DFT results

r2SCAN predicts that the Mg-H pair (Mg(Si)–Hᵢ) in β-silicon nitride (charge -1, C1 symmetry, local vibrational mode: the 2nd highest of 3 found about its light atoms, a bend or wag of H across its bond to N) (remark: further local modes may be missing) has a share of the mode's kinetic energy (on the defect's H) of 0.89, a share of the mode's kinetic energy (on an N 1.04 Å from the defect's H) of 0.08 and an angle of the motion from the c axis (for the defect's H) of 89 degrees.
r2SCAN gives a Zn atom (bonded to 5 O; 3.46 Å from the defect) at an O vacancy holding one H (charge +1; as H on metal; the missing O was bonded to 2 In and 2 Zn; nearest metals Zn at 2.0 Å, Zn at 2.0 Å, In at 2.1 Å, Zn at 3.2 Å and Ga at 3.3 Å) in amorphous InGaZnO4 (cooled at 270 K/ps) (remark: not checked against measurements; a learned potential made the glass; includes a lasting rearrangement of the glass; without the cell's charged background, about 0.2 eV higher per unit of positive charge; with the core hole its sign may differ) an initial-state Zn 1s binding-energy shift (relative to its element's mean in the defect-free film) of -0.20 eV and an initial-state Zn 1s binding-energy shift (relative to the same atom without the defect) of -0.23 eV.
r2SCAN gives a free-standing wire, 0.94 nm across and running along [2-1-10], of Ru (ruthenium) (P6₃/mmc, hexagonal) (14-atom repeat unit) (remark: not checked against measurements; magnetic here, unlike the bulk, perhaps spuriously) an excess energy over the bulk crystal (0 K) of 1.183 eV/atom and an excess energy per nominal surface area (0 K) of 3.30 J/m².
HSE06 predicts that a Mn interstitial in Si (silicon) (charge +2, spin 5/2, about Td symmetry, nucleus: Si with 4 Si at 2.35 to 2.43 Å and 1 Mn at 2.48 Å, 2.48 Å from the atom with the most spin, mean of 4 alike) (remark: the isotropic part lacks core polarization) has a principal ²⁹Si hyperfine value (smallest in size) of 2.85 MHz, a principal ²⁹Si hyperfine value (middle in size) of 2.85 MHz and a principal ²⁹Si hyperfine value (largest in size) of 5.80 MHz.
HSE06 on r2SCAN geometries gives F on Se's site at the coherent twin boundary on (111) in ZnSe (F-43m) (a rotation twin, charge +1) (remark: not checked against measurements) a segregation energy (on the site nearest the fault plane, negative if bound, from the side of the polar fault on which the guest's energy is lower) of -0.016 eV.
optB88-vdW//rev-vdW-DF2 gives SiClCH₃* → SiCH₃* + Cl* on the Si-terminated C54-TiSi₂(111) surface (remark: not checked against measurements) a reaction energy (each species adsorbed separately) of 0.21 eV.
r2SCAN predicts that interstitial H near the interface of amorphous SiO2 on amorphous InGaZnO4 (0.6 Å into the amorphous SiO2 from interface 2, bonded to 1 O at charge +1, bonded to 1 In + 1 Zn at charge -1, Fermi level at the VBM of amorphous InGaZnO4, against H2 molecules) (remark: one site in one model; includes a wider rearrangement of the stack; its depth differs with its charge; not checked against measurements) has a formation energy (charge -1) of 3.08 eV.
PBEsol predicts that polar orthorhombic (Pca21) HfO2 with La on 6.25% of the cation sites, Y on 6.25% of the cation sites and compensating vacancies on 3.12% of the O sites (stress-free, one quasi-random Hf28La2Y2O62 cell, single domain, axis 1 the long one and 3 along the polarization as counted from fluorite) (remark: not checked against measurements) has a piezoelectric constant d33 of -1.7 pm/V, a piezoelectric constant d31 of 2.1 pm/V, a piezoelectric constant d32 of -3.1 pm/V, a piezoelectric constant d15 of 1.0 pm/V, a piezoelectric constant d24 of 14.7 pm/V and a piezoelectric constant d33,f of a clamped film (along c) of -2.17 pm/V.
HSE06 + transition-state theory with r2SCAN prefactors gives two H at a single O vacancy site in amorphous In Zn oxide with In and Zn in the atomic ratio 1:5 (avg. over sites) (remark: a learned potential made the glass; not checked against measurements; in r2SCAN it would probably ionise first at some sites; a larger cell would probably lower r2SCAN's barrier at most sites) a log10 of the lowest-barrier hop's rate per second (charge 0, from two H on metals to H2, at 100 °C) of -4.2, a log10 of the lowest-barrier hop's rate per second (charge 0, from two H on metals to H2, at 250 °C) of 0.9 and a log10 of the lowest-barrier hop's rate per second (charge 0, from two H on metals to H2, at 400 °C) of 3.8.
rev-vdW-DF2 predicts that an adlayer of SiH₃ on the Si-terminated (111) surface of CoSi₂ (lateral cell area: 1.12 nm²) has a work function (0.9 per nm²) of 5.24 eV, a mean Bader charge per adsorbate (0.9 per nm²) of 0.03 e, a work function (1.8 per nm²) of 5.29 eV, a mean Bader charge per adsorbate (1.8 per nm²) of 0.04 e, a work function (2.7 per nm²) of 5.06 eV and a mean Bader charge per adsorbate (2.7 per nm²) of -0.02 e.
ωB97M-V//ωB97X-D3(BJ) predicts that gaseous ZnMe(nBu) (name: butyl(methyl)zinc) has a vertical ionization energy of 8.92 eV.
harmonic transition-state theory on optB88-vdW//rev-vdW-DF2 predicts that SiBr₂CH₃* → SiBrCH₃* + Br* on Si-terminated TiSi(210) (b < c < a) (remark: the same calculation in rev-vdW-DF2 missed its lab check on barriers) has a log10 of the forward rate constant in s⁻¹ (200 °C) of 12.2, a log10 of the forward rate constant in s⁻¹ (300 °C) of 12.3, a log10 of the forward rate constant in s⁻¹ (400 °C) of 12.4 and a log10 of the backward rate constant in s⁻¹ (300 °C, per site at unit coverages) of 12.0.
a mean-field microkinetic model on r2SCAN+rVV10//rev-vdW-DF2 (worse than guessing on published processes) gives thermal ALD of WSi₂ on Si-terminated tetragonal WSi₂(112) using WF₆ and then SiH₃CH₃ (doses: 10 Pa for 2 s then 100 Pa for 10 s, with 5 s purges) (remark: this model missed its lab check; some by-products' volatility is assumed; saturation is unsure, as dense layers rebuild the surface; no growth of WSi2, with solid WC favoured; that may be false, as this functional puts deposition too far uphill; not yet steady) a net Si growth per cycle (100 °C) of 0.00 atoms/nm² and a net W growth per cycle (100 °C) of 0.00 atoms/nm².
ωB97M-V//ωB97X-D3(BJ) predicts that the gas-phase dissociative electron attachment e⁻ + MoCp(NH2)2 → MoCp(NH2)⁻ + NH2 (remark: not checked against measurements; a ground state's spin is unsure) has a thermochemical threshold energy at 0 K of 2.81 eV.
PBEsol predicts that O impurity at the bcc-Mo Σ11(113)[1-10] STGB (solute concentration at the boundary of 1 atom/0.99 nm²) (remark: the same calculation in r2SCAN missed its lab check) has a segregation energy from an interstitial site in bulk Mo (negative if bound) (most stable site) of -2.40 eV.
r2SCAN+rVV10 gives the reaction MoCl5 → MoCl4* + Cl* at a full inhibitor layer of ethanol (bound by EtOH + OH* → C2H5O* + H2O; 3.4 per nm²), less one molecule per cell, on amorphous MoO₃ with 4.1 × 10¹⁴ OH/cm² (model of Mo native oxide) (slab cell with a surface area of 1.46 nm²) (remark: not checked against measurements; from a constrained structure, not a true saddle; one patch of a glass that a learned potential made; the top may be a constrained point on the way into the layer) a transition-state energy (relative to the separated reactants) of -0.64 eV and a shift of the transition-state energy by the inhibitor (inhibited less uninhibited surface, each at its best site) of 0.13 eV.
ωB97M-V//ωB97X-D3(BJ) predicts that gaseous RhI4 (name: rhodium tetraiodide) (remark: spin-contaminated) has a I 5p share of the orbital emptied by vertical ionization of 67 %, a Rh 4d share of the orbital emptied by vertical ionization of 32 % and a root-mean-square radius of the orbital emptied by vertical ionization of 2.4 Å.
B3LYP-D4/C-PCM gives the fourth transition state in the aqueous cleavage of the Si-N bond of Si(NH2)3-N(CH3)SiH3 (a cluster model of SiCN) by water (3 further explicit waters, in pure water, associative path; at this point: Si-N breaks) a Si-N distance (bond to the leaving group) of 2.381 Å and a magnitude of the imaginary frequency of 180 cm-1.
PBEsol + Boltzmann transport with a constant mean free path predicts that InLaNi (P-62m, hexagonal) (DFT-r2SCAN optimised crystal structure) (remark: not checked against measurements) has a transverse orbital magnetoresistance Δρ/ρ (averaged over three axes, with field times mean free path at 100 T nm) of 2.7 %, a transverse orbital magnetoresistance Δρ/ρ (averaged over three axes, with field times mean free path at 1000 T nm) of 69 %, a longitudinal orbital magnetoresistance Δρ/ρ (averaged over three axes, with field times mean free path at 100 T nm) of 1.4 % and a longitudinal orbital magnetoresistance Δρ/ρ (averaged over three axes, with field times mean free path at 1000 T nm) of 26 %.
RPBE gives the fcc Ag (bottom) / fcc Rh (top) interface on (111) planes (stack order bottom → top, 13:16 coincidence-lattice match, strained by at most 1.4%, twist angle 14° between consecutive crystals' close-packed rows) (remark: the same calculation in r2SCAN missed its lab check; an idealized interface) a work of adhesion (between the lower Ag and the upper Rh) of 1.64 J/m².
PBEsol on r2SCAN+rVV10 geometries gives a free-standing (-101) slab of monoclinic (P21/c) HfO₂ with 8 cation layers (1 × (O → 2 F) per face per cell, cell area 35 Å²) (remark: not checked against measurements) a surface energy (mean of both faces, relative to the crystal and free HF and H2O at 0 K) of 0.3 J/m2, an energy relative to the bulk monoclinic (P21/c) phase and free HF and H2O at 0 K of 77.0 meV per cation, an energy change from the bare film (per O replaced by 2 F, taking up HF and giving off H2O, negative if favorable) of -2.622 eV and a magnitude of the difference between its faces' vacuum levels of 0.00 eV.
ωB97M-V/SMD//B3LYP-D4 gives the breaking in water of the tungsten–oxygen bond of WO₂(OH)-OWO₂OH, a cluster mimicking WO₃, by NH₂OH binding through its own oxygen (3 extra explicit H2O, [etchant] = 1 M, incoming ligand coordinates to the metal first) (remark: this method missed its lab check; no saddle was found, so a constrained structure stands in for it; in ωB97M-V/SMD it lies below a neighboring minimum, so is no barrier from that side; includes the metal's uptake of water; the metal may hold too few waters; forms with a further bridge, which can be much lower, were left out) a Gibbs energy of the third transition state relative to the separated reactants (W-O breaks, 25 °C) of 6.4 kJ/mol.
harmonic transition-state theory on r2SCAN+rVV10//rev-vdW-DF2 gives the reaction AlF2* → AlF* + F* on Al-terminated Al3Ta(110) (remark: the same calculation in rev-vdW-DF2 missed its lab check on barriers) a log10 of the forward rate constant in s⁻¹ (200 °C) of 4.6, a log10 of the forward rate constant in s⁻¹ (300 °C) of 6.3, a log10 of the forward rate constant in s⁻¹ (400 °C) of 7.5 and a log10 of the backward rate constant in s⁻¹ (300 °C, per site at unit coverages) of 13.1.
ωB97M-V/SMD//B3LYP-D4 predicts that the first transition state in the aqueous cleavage of the Sn-O bond of Sn(OH)3-OSi(OH)3 (a cluster model of a silicate of Sn) by HCl (3 further explicit waters, etchant at 1 mol/L, its parts already together, a path on which the metal first binds the new group; at this point: Sn-Cl forms) has a Sn-O Wiberg bond order (bond to the leaving group) of 0.63, an intrinsic atomic orbital charge on the central Sn of 1.98 e, an intrinsic atomic orbital charge on the leaving O of -1.02 e and a Sn-Cl Wiberg bond order (forming bond) of 0.11.
r2SCAN+rVV10//rev-vdW-DF2 predicts that the reaction AlH(dmap)* → Al(dmap)* + H* on Cu(111) (dmap: 1-dimethylamino-2-propoxide) (remark: the same calculation in rev-vdW-DF2 missed its lab check) has an activation barrier from the adsorbed reactant of 0.07 eV.
r2SCAN on r2SCAN+rVV10 geometries gives Al in place of Hf paired with a vacancy of O at the 180° domain wall on (010) in polar orthorhombic (Pca21) HfO2 (with the tetragonal pattern kept and the polar layers in register, charge +1, defect at (0, 0, 0) and (0.25, -0.25, 0.25) of the non-polar parent's cell, 3-fold O site, one defect per 53 Å² of wall, wall moving with oxygen staying in its cation tetrahedron) (remark: not checked against measurements; the defect partly reverses its neighbours; the wall slides freely from some places; only estimated from the clean wall's barrier; uncorrected for its images' field, which can attract the wall) a highest overall climb for the wall to pass the defect (easier direction) of 0.683 eV and a highest overall climb for the wall to pass the defect (harder direction) of 1.332 eV.
RPBE//r2SCAN+rVV10 gives the reaction SiCl2(g) → SiCl2* (addition to dangling bonds; the Si atom bridges the two sites) at two neighbouring top atoms (bare Si and bare Si) on otherwise H-saturated 4H-SiC(0001) (lateral cell area of 0.98 nm²) (remark: not checked against measurements; its electronic state is in doubt) a reaction energy (from the separated reactants to the product) of -2.10 eV.
ωB97M-V//ωB97X-D3(BJ) gives the gas-phase dissociation i-C3F7CN⁻ (much stretched) → CF3CFCN + CF3⁻ (parent molecule: heptafluoroisobutyronitrile) (remark: not checked against measurements) a dissociation energy at 0 K of 2.88 eV.
rev-vdW-DF2 on r2SCAN+rVV10 geometries predicts that one Ta atom on free-standing monolayer h-BN with a single B vacancy, at 6% biaxial tension (remark: not checked against measurements) has a barrier to pass through the sheet from where it lands of 0.05 eV.
harmonic transition-state theory on optB88-vdW//rev-vdW-DF2 predicts that the reaction Mo(NH)(OH)Cl* → Mo(NH)(OH)* + Cl* on Mo/N-terminated β-Mo2N(001) (remark: the same calculation in rev-vdW-DF2 missed its lab check on barriers) has a log10 of the forward rate constant in s⁻¹ (200 °C) of 11.6, a log10 of the forward rate constant in s⁻¹ (300 °C) of 11.8, a log10 of the forward rate constant in s⁻¹ (400 °C) of 11.9 and a log10 of the backward rate constant in s⁻¹ (300 °C, per site at unit coverages) of 9.4.
r2SCAN+rVV10 with PBEsol's Born charges and ε∞ gives Zr-substituted rutile TiO₂ (1 Zr_Ti per 8-f.u. cell) ((110) film clamped to the lattice of IrO2, space group P1, the ideal rutile cell's axes a ≤ b, single domain at 0 K and fixed strain) (remark: this method missed its lab check; for one orientation of the dopants; seems to include a switch that may be irreversible; the cell is polar, so this may be a frozen ferroelectric's response; undoped rutile TiO2 comes out much too soft) a permittivity between fields of ±1 MV/cm (normal to the film) of 260, a polarization induced by 1 MV/cm (normal to the film, in the stiffer sense) of 18.64 μC/cm² and an energy density stored at 1 MV/cm (normal to the film, in the stiffer sense) of 9.38 J/cm³.
RPBE + transition-state theory with r2SCAN vibrations predicts that CoSi (cobalt monosilicide) (P2₁3, cubic) (Co-rich by 0.2 at.%) (remark: the same calculation in r2SCAN missed its lab check on diffusion in compounds; the vibrations' electronic state is unsure; a lower path may exist) has a log10 of the net-transport (not tracer) diffusivity of Si in cm²/s at 100 °C of -27.6, a log10 of the net-transport (not tracer) diffusivity of Si in cm²/s at 300 °C of -18.7 and a log10 of the net-transport (not tracer) diffusivity of Si in cm²/s at 400 °C of -16.2.